At the TM level, Vac_O (q = 0) (next to 1 Rh) in Ba3Rh2BiO9 (space group P-3m1, trigonal) (30-site supercell) shows a M_tot per cell of 4 μ_B and a max. atomic spin moment ms of 0.761 μ_B. According to GGA-PBEsol, Vac_Mn (q = 0) (10-fold site) in BaSr2Mn2Si4O14 (space group C2, monoclinic) (46-site supercell) has a M_tot per cell of 9 μ_B and a max. atomic spin moment ms of 2.499 μ_B. According to mBEEF, Mo_Hf in OII-HfO2 (1 out of 8) has a M_tot per cell of 2 μ_B and a max. atomic spin moment ms of 1.693 μ_B. At the GGA-PBEsol level, Pr_La in Mg2LaNbN4 (space group Pmn2_1, orthorhombic) (1 out of 4) shows a M_tot per cell of 2 μ_B and a max. atomic spin moment ms of 1.825 μ_B.